Calculated properties

| Formula | Symmetry | System | Method | Remark | Result |
|---|---|---|---|---|---|
| initially clean Al(110) with 4.4 Cl atoms added per nm² | - | recoil ejection of AlCl from the surface, kick along the outward normal to the group fragment of 1 Al and 1 Cl as a whole with ligands that it shared with its neighbours, which has 7 Al-Al, 1 Al-Cl and 1 Cl-Al bonds to the surface and whose Al lies 2.12 Å below the highest atom, 0.90 nm² cell at 0 K, one trajectory after a recoil of 3.208 eV | r2SCAN molecular dynamics | - | magnetic moment within the fragment of 1 Al and 1 Cl's atomic spheres (at 17.05 fs) 0.00 μB; magnetic moment within the fragment of 1 Al and 1 Cl's atomic spheres (at 40.2 fs) 0.00 μB; magnetic moment within the fragment of 1 Al and 1 Cl's atomic spheres (at 64.8 fs) 0.00 μB; magnetic moment within the fragment of 1 Al and 1 Cl's atomic spheres (at 89.43 fs) 0.00 μB; magnetic moment within the fragment of 1 Al and 1 Cl's atomic spheres (at 116.7 fs) 0.00 μB; magnetic moment within the fragment of 1 Al and 1 Cl's atomic spheres (at 147.87 fs) 0.00 μB |
| bare α-Al2O3(0001) | - | ligand transfer O* + TiF4 → O-TiF3* + F*, which hands F to a top Al atom (originally bonded to 3 O), 1.37 nm² cell | RPBE//r2SCAN+rVV10 | not checked against measurements | ΔE_ads before reaction (negative if bound) -2.75 eV; reaction energy ΔEr from the isolated reactants to the product -3.02 eV |
| the reaction SiH3Cl* → SiH3* + Cl* on Si-terminated TaSi2(10-12) precovered with 9.2 Cl per nm² | - | 1.53 nm² cell | optB88-vdW//rev-vdW-DF2 | the same calculation in rev-vdW-DF2 missed its lab check on clean surfaces' barriers; the surface itself rearranges; the layer rearranges into a lower form than its reference; the layer has a lower arrangement that the search missed; the barrier may be too high, as the path starts above the reactants' lowest state; counts from the reactant's rearranged layer; the top may be too high, as its layer is in a higher form than the reactant's; may include a further rebuilding of the surface; the layer is metastable | activation energy (Ea) relative to the adsorbed reactant state 2.96 eV |
| (110) surface of MgF2 | - | ligand transfer F* + BCl3 → Cl* + BFCl2, which hands Cl to a top Mg atom (originally bonded to 5 F; already with 1 Cl in place of as many F), 1.58 nm^2 surface supercell | rev-vdW-DF2//r2SCAN+rVV10 | r2SCAN+rVV10 missed its lab check on barriers; a lower path may exist | energy barrier from the adsorbed state 0.96 eV; transition-state energy relative to the separated reactants 0.18 eV; Ea,rev (from the adsorbed products) 0.27 eV |
| unsupported (-111) nanosheet comprising 6 cationic layers of m-ZrO2 (P21/c) | - | 1 Zr of the outermost cation layer replaced by Ca, with 1 O vacancy, per 44 Å² cell, no adsorbates | PBEsol on r2SCAN+rVV10 geometries | not checked against measurements | solution energy per Ca from rock-salt (B1) CaO, precipitating monoclinic ZrO2 -0.585 eV per Ca; ΔE_vac(doped) − ΔE_vac(undoped) with ΔE_vac taken as dopant-side face minus far face -0.81 eV |
| a-Ga-Zn-O (cation ratio Ga:Zn = 5:1) | - | O atom (bonded to 3 Ga at 1.86 to 1.92 Å), pristine structure from quench run 7 | LAK on r2SCAN geometries | such values missed their lab check; a learned potential made the glass | C_Q(¹⁷O) 4.76 MHz |
| an O vacancy with added S near the interface of amorphous SiO2 on amorphous InGaZnO4 | - | 0.7 Å into the amorphous InGaZnO4 from interface 2 | HISS | one site in one model; a lower structure may be missing; not checked against measurements | sulfur binding energy (positive when bound, relative to the free atom) for a charge-conserving reaction at q = +2 1.91 eV; S binding energy with EF at the valence band edge of a-InGaZnO4 (free-atom reference, positive = bound) 1.91 eV; binding energy Eb referenced to an isolated S atom, positive for a bound state, for the Fermi level at the middle of the amorphous InGaZnO4 band gap 1.91 eV; energy released on binding a free S atom, with the Fermi level at the conduction-band minimum of amorphous InGaZnO4 4.05 eV |
| quartz (SiO2) | P3_221 | boron interstitial defect, total spin moment of 0 μB in the +1 charge state and 1 μB in the 0 charge state, with a metastable structure in the +1 charge state | DFT-HSE06 | one charge is never the lowest (negative U) | mass-weighted lattice relaxation ΔQ between the +1 and 0 charge states 4.22 amu^½ Å; largest atom displacement on changing charge state, +1/0 0.51 Å |
| zircon-type HfSiO4 | - | manganese-for-hafnium substitution, charge -2, spin 5/2, about D2d symmetry, nucleus: Mn with 8 O at 2.17 to 2.42 Å, part of the defect and with the most spin | DFT-HSE06 | transition-metal guests' couplings missed their lab check; the orbital term is left out, and may be large | A_iso(⁵⁵Mn) -175 MHz; ⁵⁵Mn dipolar HFC constant (A∥ − A_iso)/2 -1.37 MHz |
| amorphous Si3N4 with 4.3 NH2/nm² and 4.3 NH/nm² | - | band of the symmetric N-H stretch of hydrogen-bonded NH2 bonded to Si (one mode per cell) at the reacting site before the step N-H* + Hf(NMe2)4 → N-Hf(NMe2)3* + HNMe2, supercell cross-section 1.2 nm² | r2SCAN+rVV10 | such values missed their lab check in r2SCAN+rVV10; one small patch, and a learned potential made the glass | harmonic frequency ω 3518 cm-1; harmonic frequency ω of the deuterated analog (D for H) 2543 cm-1 |
| MoOCl4(ads) → MoCl4(ads) + O(ads) on Mo(110) at an Al precoverage of 14.3 nm⁻² | - | cell cross-section 1.12 nm^2 | harmonic transition-state theory on rev-vdW-DF2 | this method missed its lab check on clean surfaces' barriers; the saddle has no imaginary mode on a rigid slab; may be too fast, as any rise to the separated fragments isn't counted | reactive sticking coefficient at 300 °C (log10) 0.0 |
| (100) surface of HfF4 | - | ligand transfer F* + BCl3 → Cl* + BFCl2, which hands Cl to a top Hf atom (originally bonded to 6 F), 1.52 nm^2 surface supercell | r2SCAN+rVV10 | this method missed its lab check on barriers; a more strongly bound state lies off this path | overall barrier including desorption (largest rise from any state to a later one) 0.29 eV |
| COOH adsorbed on Ru(0001) precovered with 5.9 CH3 per nm² | - | 1.02 nm² cell | RPBE//rev-vdW-DF2 | the same calculation in rev-vdW-DF2 missed its lab check on clean surfaces | E_form (ref. H2O(g), CH4(g), H2(g)) 1.90 eV; weakening of adsorption relative to the clean surface (positive if weaker) 0.03 eV |
| protonolysis reaction ScBr3 + (CH3)3CNH2 → Sc((CH3)3CNH)Br2 + HBr in the gas phase | - | - | ωB97X-D3(BJ) | - | first reactant's reacting Sc–Br bond length 2.41 Å; BO_Mayer(Sc–Br) of the reacting bond in reactant 1 1.12; Hirshfeld charge of Sc in the first reactant 0.59 e; d(H–N) of the reacting bond in the second reactant 1.02 Å; Mayer bond order (MBO) of the reactive H–N bond in the second reactant 0.99 |
| initially bare GaAs(110), after adsorbing 0.7 HCl per nm² | - | 1.35 nm² cell | r2SCAN+rVV10 | from a provisional projection | mean Cl-Ga ICOHP for added chlorine bonded to 1 Ga -6.38 eV; ICOBI-derived mean bond order of Cl–Ga bonds formed by added Cl having 1 Ga in the first coordination shell 0.86 |
| gaseous Nb(vinyl)Cl4 | - | name: tetrachloro(vinyl)niobium | G0W0@ωB97X-D3(BJ)//ωB97X-D3(BJ) | not checked against measurements | ionization energy of occupied level 7, counted from the highest, degenerate levels grouped 13.1 eV; ionization energy of occupied level 8, counted from the highest, degenerate levels grouped 13.6 eV; ionization energy of occupied level 9, counted from the highest, degenerate levels grouped 13.6 eV; ionization energy of occupied level 10, counted from the highest, degenerate levels grouped 14.0 eV; ionization energy of occupied level 11, counted from the highest, degenerate levels grouped 14.1 eV; ionization energy of occupied level 12, counted from the highest, degenerate levels grouped 14.9 eV |
| amorphous Ga-Zn oxide (Ga:Zn = 2:1) | - | Zn atom (bonded to 4 O; 3.89 Å from the defect) at an O vacancy holding one H (charge +1; as H on metal; the missing O was bonded to 2 Ga and 1 Zn; nearest metals Ga at 1.6 Å, Zn at 2.4 Å, Ga at 2.4 Å, Ga at 3.1 Å and Ga at 3.1 Å) | DFT-r2SCAN | such values missed their lab check; a learned potential made the glass | C_Q(⁶⁷Zn) 26.0 MHz; η (EFG) 0.25 |
| bilayer of GaSe-type GaInS2 (S-In-Ga-S from the bottom) on ZrS2 in AbC AbbA stacking | - | site letters run upward, cations lowercase and anions uppercase, layers constrained to equal in-plane lattice constants | DFT (LDA) | not checked against measurements | absolute VBM position (referenced to the vacuum above) -6.074 eV; conduction band edge Ec relative to the vacuum level on the upper side -5.118 eV |
| Cu | Fm-3m | ordered Ta-for-Cu substitution (1 per 16 Cu sites), Cu15Ta, no net charge, symmetry Im-3m, stretched along [110], other stresses zero | DFT-r2SCAN | - | volume change at 1% tensile strain 0.3 %; volume change at 2.5% tensile strain 0.6 %; volume change at 5% tensile strain 1.0 %; volume change at 6.2% tensile strain 1.1 %; volume change at 7.5% tensile strain 1.2 % |
| amorphous In2O3 (a-In2O3) | - | In atom (bonded to 6 O; to 7 O without the defect; 2.39 Å from the defect) at an O vacancy holding one H (charge +1; as H on metal; the missing O was bonded to 4 In; nearest metals In at 2.0 Å, In at 2.4 Å, In at 2.5 Å, In at 2.6 Å and In at 3.4 Å) | DFT-r2SCAN | not checked against measurements; a learned potential made the glass; without the cell's charged background, about 0.2 eV higher per unit of positive charge; with the core hole its sign may differ | In 1s BE shift (initial state only) vs. mean In BE of the defect-free film -0.06 eV; In 1s BE shift (initial state only, same atom, defective minus pristine) 0.20 eV |
| exchange reaction Rh(CH3)F5(g) + Al(CH3)3(g) → Rh(CH3)2F4(g) + Al(CH3)2F(g) | - | - | ωB97X-D3(BJ) | - | d(Rh–C) of the new bond in the first product 2.04 Å; MBO(Rh–C) for the new bond in the first product 0.84; Rh Hirshfeld charge (first product) 0.72 e; length of the newly formed Al–F bond in the second product 1.67 Å; Mayer bond index for the Al-F bond formed in the second product 1.06; net charge on Al in the second product from Hirshfeld population analysis 0.65 e |
| CuAu-I ordered In0.5Ga0.5As | P-4m2 | pair made of a sulfur-for-arsenic substitution and a hydrogen interstitial defect, ordered model with indium and gallium on alternate (001) planes (actual alloy mostly disordered), defect charge 0 | DFT-r2SCAN | such values missed their lab check; one k-point can split like atoms by about 0.3 eV | initial-state As 3d core-level binding-energy shift relative to the perfect crystal, averaged over 2 atoms 2.5 Å from the defect center -0.15 eV; As 3d binding energy shift relative to defect-free bulk in the initial-state approximation (single atom 2.8 Å from the defect centre) -0.13 eV; As 3d binding energy shift relative to defect-free bulk in the initial-state approximation (single atom 4.7 Å from the defect centre) 0.05 eV; initial-state As 3d core-level binding-energy shift relative to the perfect crystal, averaged over 2 atoms 4.9 Å from the defect center -0.08 eV; As 3d binding energy shift relative to defect-free bulk in the initial-state approximation (single atom 5.0 Å from the defect centre) -0.11 eV |
| ordered Hf0.5Zr0.5O2 | Pc | pair made of a carbon-for-oxygen substitution and a tungsten-for-hafnium substitution, polar orthorhombic phase, Hf and Zr in alternate (001) planes, charge -2, on the O site with 2 Hf at 2.13 to 2.25 Å and 2 Zr at 2.13 to 2.26 Å, atom: Hf with 6 O at 2.08 to 2.21 Å and 1 C at 2.25 Å, 2.2 Å from the defect | PBEsol ΔSCF on r2SCAN geometries | such values missed their lab check, which had only other elements; the frozen core may make Hf's shifts 10 to 20% too large; less sure, as charge may have moved towards the hole | ΔEB(Hf 4f) relative to the perfect crystal -0.90 eV |
| Hf0.5Zr0.5O2/SiO2 on a (001)-oriented silicon substrate | - | interstitial H (charge -1; 4.4 Å into the amorphous Hf0.5Zr0.5O2 from the SiO2/Hf0.5Zr0.5O2 interface nearest the channel's lower face; nearest its centre are H at 0.0 Å, Hf at 2.0 Å and Hf at 2.1 Å) in a stack | PBEsol on HSE06 geometries | atoms' shifts narrowly missed their lab check; one small model of the interface; includes a wider rearrangement of the stack | Zr 3d ΔBE due to the defect (initial state, single atom, r = 3.6 Å from the defect centre) -0.05 eV; O 1s ΔBE due to the defect (initial state, single atom, r = 3.7 Å from the defect centre) -0.07 eV; O 1s ΔBE due to the defect (initial state, single atom, r = 4.0 Å from the defect centre) -0.07 eV |
| 4H-SiC | P63mc | interstitial P, 4H polytype, charge +1 | HSE06 (partly with r2SCAN force constants) + T-matrix | not checked against measurements; the defect's scattering is probably a little low; a charged defect's resonance can depend on the cell's size; from a small supercell, whose images affect the defect strongly | lowest resonant phonon-scattering frequency, sharp or broad, from the scattering phase shifts 5.2 THz |
| hydroxylated wurtzite ZnO(0001) with 5.6 bridging OH/nm² | - | reaction O-GaCl2* + H2O → O-GaCl(OH)* + HCl (co-reactant's ligand exchange; following O-H* + GaCl3 → O-GaCl2* + HCl; the grafted Ga is bonded to one O and one OH of the surface), periodic surface cell, 1.08 nm² | r2SCAN+rVV10 | this method missed its lab check on barriers; the barrier may be largely the molecule's release from another site; the path ends above the lowest product, and the step's own rise may be far lower; the polar slab has an unscreened field; the products lie above the transition state; the reference surface relaxed to a lower form; the saddle covers only part of the step | overall energy barrier including desorption (largest rise from any state to a later one) 2.97 eV |
| 2H-AlN | - | pair made of a sulfur-for-nitrogen substitution and a vacancy on the nitrogen sublattice, charge -1, spin 1/2, about C1 symmetry, nucleus: N with 4 Al at 1.86 to 1.97 Å, 1.97 Å from the atom with the most spin | DFT-HSE06 | - | a_iso(¹⁴N) 30.2 MHz; nitrogen-14 anisotropic hyperfine parameter (A∥ − a)/2 2.43 MHz; ¹⁴N quadrupole coupling constant e²qQ/h -0.27 MHz; quadrupole asymmetry parameter 0.25; atomic spin population (Voronoi partitioning) 0.061 electrons; integrated s spin density inside the atomic PAW sphere 0.010 electrons |
| gas-phase MoO2F2 + CH3CH(CH3)OH ⟶ MoO2(CH3CH(CH3)O)F + HF | - | - | ωB97X-D3(BJ) | - | change in entropy from reactants to products at 298 K and 1 bar -29.3 J/(mol K); ΔZPVE from reactants to products -6.1 kJ/mol |
| amorphous In-Ga-Zn-O (In:Ga:Zn = 1:4:1) | - | Ga atom (bonded to 4 O; 2.78 Å from the defect) at an O vacancy holding one H (charge -1; as H on metal; the missing O was bonded to 1 In, 2 Ga and 1 Zn; nearest metals Zn at 2.1 Å, In at 2.2 Å, Ga at 2.2 Å, Ga at 2.8 Å and Zn at 3.1 Å) | LAK on r2SCAN geometries | such values missed their lab check; a learned potential made the glass; it may ionize in a larger cell; metals trap two of the electrons, and in HSE06 such forms are almost never as stable as charge +1 | ⁷¹Ga NMR quadrupolar coupling parameter C_Q 17.6 MHz |
| subsurface F_i at the Si/Ti-terminated C54-TiSi2(131) surface | - | axes a < b < c, the most weakly bound atom of an adsorbed layer of 9.5 F atoms/nm² (7 per cell), with the others left on the surface, most stable site 2.15 to 4.3 Å deep | rev-vdW-DF2 | metastable, as a structure with a displaced host atom lies lower | lowest of the three F normal-mode frequencies in a rigid host 200 cm-1; vibrational wavenumber of F in the frozen host (intermediate mode of three) 313 cm-1; highest of the three F normal-mode frequencies in a rigid host 476 cm-1 |
| reaction CoCp(CO)2* → Co(cyclo[CCHCHCHCH])(CO)2* + H* on Co/Si-terminated CoSi(100) precovered with 2.6 N(CH3)2 per nm² | - | cell cross-section 1.56 nm^2 | rev-vdW-DF2 | this method missed its lab check on clean surfaces' barriers; an adsorbed state may be short-lived | activation energy (Ea) relative to the adsorbed reactant state 0.20 eV |
| diffusion of the pair of substitutional Cl and a vacancy on Al sites along the coincidence interface of Al3Sc(111) with Ti-terminated TiN(111) | - | matched at 1:4 surface cells, rotated by 0°, TiN strained by -3.4% and -3.4% | RPBE | the same calculation in r2SCAN missed its lab check; an idealized interface | E_segr vs the same defect in bulk Al3Sc (<0 = bound) 0.04 eV |